Calculations on S on N's site next to a vacancy of B in BN (F-43m) (charge -1, spin 1/2, about C3v symmetry, nucleus: B with 3 N at 1.54 to 1.57 Å and 1 S at 1.84 Å, 1.84 Å from the atom with the most spin, mean of 3 alike) with DFT-HSE06 (remark: in a test radical the isotropic part was over 25% off the all-electron value) yield a ¹¹B Fermi contact term A_iso of -3.13 MHz and an axial part b of the boron-11 hyperfine tensor (where A∥ = a + 2b) of 1.37 MHz.